Simulation summary

Crystal; Symmetry; Theory; Formation energy per atom [eV per atom]
BeCdS2Se3TeZn4; P1, triclinic; MACE-MPA-0+D3(BJ) (machine-learned potential); -0.66